DFT-PBE gives V_{In}[0] (site 3 of 3) in trigonal ordered In0.5Al0.5N (P3m1, trigonal) (supercell size: 36 atoms) a total spin magnetic moment of the cell of 2.904 μB.

DFT-PBEsol predicts that V_{N}[0] (next to 1 La and 5 Y) in orthorhombic lanthanum yttrium nitride (LaY3N4) (Cmmm, orthorhombic) (supercell size: 32 atoms) (remark: doubtful: the moment doesn't fit the electron count, so bands are partly filled on this k-mesh) has a total spin magnetic moment of the cell of 0.556 μB and a largest on-site spin moment of 0.021 μB.

DFT-PBEsol predicts that In_{Sn} (site 2 of 3) in monoclinic tin tungsten oxide (SnWO5) (Cm, monoclinic) (1/6 substitution) (remark: doubtful: the cell isn't fully relaxed) has a total spin magnetic moment of the cell of 1 μB and a largest on-site spin moment of 0.379 μB.

DFT (LDA) predicts that Al_{Mo} (site 4 of 4) in trigonal Mo2S2SeTe (P3m1, trigonal) (1/12 substitution) (remark: doubtful) has a total spin magnetic moment of the cell of 0.125 μB and a largest on-site spin moment of 0.118 μB.

PBE+D3(BJ) predicts that I_{Se} in orthorhombic ordered WS1.5Se0.5 (Pmn21, orthorhombic) (1/4 substitution) (remark: doubtful) has a total spin magnetic moment of the cell of 0.170 μB and a largest on-site spin moment of 0.027 μB.

DFT-PBE gives C substituting for N (site 1 of 6) in ZnAl6SiN8 (Pm) (1 in 16) a total spin magnetic moment of the cell of 1 μB and a largest on-site spin moment of 0.311 μB.

PBE+D3(BJ) gives V_{In}[0] (site 2 of 4) in trigonal ordered InSe0.75S0.25 (P3m1, trigonal) (supercell size: 32 atoms) (remark: doubtful: the moment doesn't fit the electron count, so bands are partly filled on this k-mesh) a total spin magnetic moment of the cell of 0.555 μB and a largest on-site spin moment of 0.028 μB.

r²SCAN+rVV10 gives a neutral I vacancy in PI3 (R-3) (32-atom cell) a total spin magnetic moment of the cell of 1 μB and a largest on-site spin moment of 0.352 μB.

DFT-PBE gives V_{Zn}[0] (next to 1 S and 3 Se) in trigonal Zn3SSe2 (P3m1, trigonal) (supercell size: 24 atoms) (remark: doubtful: the moment doesn't fit the electron count, so bands are partly filled on this k-mesh) a total spin magnetic moment of the cell of 0.778 μB and a largest on-site spin moment of 0.161 μB.

r²SCAN0 gives Ag_{Cd} in wurtzite cadmium monoxide (12.5% Ag doping, -1% biaxial strain in the (0001) plane) a total spin magnetic moment of the cell of 0.998 μB and a largest on-site spin moment of 0.303 μB.

rSCAN predicts that V_{Si}[0] in willemite-II trisilicon tetranitride (supercell size: 28 atoms) has a total spin magnetic moment of the cell of 4 μB and a largest on-site spin moment of 0.268 μB.

PBE+D3 predicts that N_{O} (2-fold site) in hexagonal Al2H3P3O9 (P63/m, hexagonal) (1/18 substitution) has a total spin magnetic moment of the cell of 1 μB and a largest on-site spin moment of 0.859 μB.

DFT-PBEsol gives a neutral O vacancy (site 3 of 6) in W3MoO12 (P4) (32-atom cell) (remark: doubtful) a total spin magnetic moment of the cell of 0.220 μB and a largest on-site spin moment of 0.059 μB.

DFT-PBEsol gives N_{i}[0] in trigonal yttrium scandium indium nitride (YSc2In3N6) (P3m1, trigonal) (supercell size: 36 atoms) (remark: doubtful: the moment doesn't fit the electron count, so bands are partly filled on this k-mesh) a total spin magnetic moment of the cell of 0.846 μB and a largest on-site spin moment of 0.173 μB.

DFT-PBE predicts that a neutral Ge vacancy (site 1 of 2) in Sn2Ge3SiN8 (C2) (28-atom cell) has a total spin magnetic moment of the cell of 4.001 μB.

DFT-PBEsol gives a neutral P vacancy in Al5PAs4 (R3m) (40-atom cell) (remark: doubtful: the moment doesn't fit the electron count, so bands are partly filled on this k-mesh) a total spin magnetic moment of the cell of 0.778 μB and a largest on-site spin moment of 0.049 μB.

rev-vdW-DF2 gives S_{P} in rhombohedral CdPSe3 (R-3, rhombohedral) (25% S-doped) (remark: doubtful) a total spin magnetic moment of the cell of 0.252 μB and a largest on-site spin moment of 0.042 μB.

DFT-PBE gives Pb_{In} in rhombohedral indium gallium aluminum oxide (InGa2AlO6) (R3, rhombohedral) (1/4 substitution) a total spin magnetic moment of the cell of 0.926 μB and a largest on-site spin moment of 0.230 μB.

DFT-HSE06 predicts that S substituting for As in GaAlPAs (P3m1) (1 in 9) (remark: doubtful) has a total spin magnetic moment of the cell of 0.000 μB and a largest on-site spin moment of 0.000 μB.

PBE+D3 gives Pb_{Ga} (site 2 of 4) in trigonal Ga4TeSe2S (P3m1, trigonal) (1/16 substitution) (remark: doubtful: the moment doesn't fit the electron count, so bands are partly filled on this k-mesh) a total spin magnetic moment of the cell of 0.580 μB and a largest on-site spin moment of 0.093 μB.

DFT-HSE06 predicts that V_{P}[0] in trigonal ordered AlP0.5As0.5 (P3m1, trigonal) (supercell size: 36 atoms) has a total spin magnetic moment of the cell of 1 μB and a largest on-site spin moment of 0.058 μB.

PBE+D3(BJ) gives H_{i}[0] in monoclinic ordered Ge0.5Si0.5O2 (Pc, monoclinic) (supercell size: 24 atoms) a total spin magnetic moment of the cell of 1 μB and a largest on-site spin moment of 0.737 μB.

r²SCAN+D3(BJ) gives P_{O} in orthorhombic aluminum oxide chloride (Pmmn, orthorhombic) (1/8 substitution) a total spin magnetic moment of the cell of 1 μB and a largest on-site spin moment of 0.320 μB.

DFT (LDA) gives V_{Al}[0] in trigonal scandium indium aluminum nitride (ScInAlN3) (P3m1, trigonal) (supercell size: 24 atoms) (remark: doubtful: the moment doesn't fit the electron count, so bands are partly filled on this k-mesh) a total spin magnetic moment of the cell of 1.149 μB and a largest on-site spin moment of 0.211 μB.